Formula	Symmetry	Case	Functional	Remark	Result
Ga2InN2As	Imm2, #44	(1 0 0) face, 5.2 Å thick	r2SCAN meta-GGA	-	near-Fermi-level density of states (DOS, window half-width ≈ 0.2 eV) 0.084 states/eV per atom
Sn2In3Ag2	C2/m, #12	-	DFT (PBEsol)	doubtful	near-Fermi-level density of states (DOS, window half-width ≈ 0.2 eV) 0.353 states/eV per atom
Sc2Co2Si	C2/c	-	r2SCAN+rVV10	-	near-Fermi-level density of states (DOS, window half-width ≈ 0.2 eV) 0.831 states/eV per atom
Mo2ZrSiC4	P3m1, #156	-	AM05	-	near-Fermi-level density of states (DOS, window half-width ≈ 0.2 eV) 0.340 states/eV per atom
Sn4Rh	P4/nbm, #125	-	MS0	-	near-Fermi-level density of states (DOS, window half-width ≈ 0.2 eV) 0.348 states/eV per atom
AlPd2Sr	Pmmn, #59	(0 1 0) face, 10.3 Å thick	DFT (PBEsol)	doubtful	near-Fermi-level density of states (DOS, window half-width ≈ 0.2 eV) 0.383 states/eV per atom
Y3Sc2	R-3m	(11-20) surface, 5.1 Å film	DFT-LDA	-	near-Fermi-level density of states (DOS, window half-width ≈ 0.2 eV) 2.672 states/eV per atom
CaPb	P4/mmm	-	SOGGA	-	near-Fermi-level density of states (DOS, window half-width ≈ 0.2 eV) 0.400 states/eV per atom
B2 VRu	Pm-3m	-	rVV10	-	near-Fermi-level density of states (DOS, window half-width ≈ 0.2 eV) 1.663 states/eV per atom; Fermi-surface average of vF 3.024 10⁵ m/s
AgPdSrSi2	I-4m2, #119	(1 0 0) face, 6.5 Å thick	vdW-DF3-opt2	-	near-Fermi-level density of states (DOS, window half-width ≈ 0.2 eV) 0.635 states/eV per atom
WAu	Pm-3m	(110) surface, 18.1 Å film	r2SCAN meta-GGA	-	near-Fermi-level density of states (DOS, window half-width ≈ 0.2 eV) 0.978 states/eV per atom
La2Cu2O5	Pbam	(010) surface, 5.2 Å film	DFT-LDA	-	near-Fermi-level density of states (DOS, window half-width ≈ 0.2 eV) 0.323 states/eV per atom
CuPd2Zr	Pmmn, #59	-	r2SCAN meta-GGA	-	near-Fermi-level density of states (DOS, window half-width ≈ 0.2 eV) 0.386 states/eV per atom
MoTa3N4	P2/m, #10	(1 1 0) face, 10.0 Å thick	HSE06 hybrid DFT	-	near-Fermi-level density of states (DOS, window half-width ≈ 0.2 eV) 0.298 states/eV per atom
Al2MnGe	Cmcm, #63	-	PBEsol+SOC	-	near-Fermi-level density of states (DOS, window half-width ≈ 0.2 eV) 0.468 states/eV per atom; maximum local spin moment 0.427 μ_B; magnitude of the largest atomic orbital magnetic moment 0.010 μ_B
Ru2TaGe	-	(100)-oriented film, ≈8-Å-thick layer with the outermost Ru substituted by Os, indices in the ordered crystal's lattice basis	optB88-vdW	-	near-Fermi-level density of states (DOS, window half-width ≈ 0.2 eV) 0.666 states/eV per atom
GaAu4Hf	-	(100)-oriented film, ~7 Å slab cut parallel to {110} of the tetragonal parent structure, with Ni occupying the outermost Au sites	HSE06 hybrid DFT	doubtful	near-Fermi-level density of states (DOS, window half-width ≈ 0.2 eV) 0.487 states/eV per atom
Ag2FeLa5	Pbam, #55	(0 1 0) face, 6.1 Å thick	AM05	doubtful	near-Fermi-level density of states (DOS, window half-width ≈ 0.2 eV) 1.090 states/eV per atom
In2CuAu3Sn3	P3m1	(11-20) surface, 9.2 Å film	r2SCAN meta-GGA	doubtful	near-Fermi-level density of states (DOS, window half-width ≈ 0.2 eV) 0.310 states/eV per atom
Zn2Pd6B	Fm-3m, #225	(1 1 1) face, 4.6 Å thick	WC	doubtful	near-Fermi-level density of states (DOS, window half-width ≈ 0.2 eV) 0.437 states/eV per atom
CuY2Te	-	(010)-oriented film, ≈11-Å-thick layer with the outermost Te substituted by Se, indices in the ordered crystal's lattice basis	HSE06 hybrid DFT	-	near-Fermi-level density of states (DOS, window half-width ≈ 0.2 eV) 0.486 states/eV per atom
InMg5	R32, #155	(10-10) face, 9.5 Å thick	DFT (PBEsol)	-	near-Fermi-level density of states (DOS, window half-width ≈ 0.2 eV) 0.449 states/eV per atom
CaRhGeSi2	I4mm	-	BLYP	-	near-Fermi-level density of states (DOS, window half-width ≈ 0.2 eV) 0.400 states/eV per atom
Ni6CoFe3	P21/m, #11	(0 1 0) face, 8.0 Å thick	DFT (PBEsol)	-	near-Fermi-level density of states (DOS, window half-width ≈ 0.2 eV) 0.946 states/eV per atom; spin polarisation of the electronic states near the Fermi level -65.68 %; maximum local spin moment 2.881 μ_B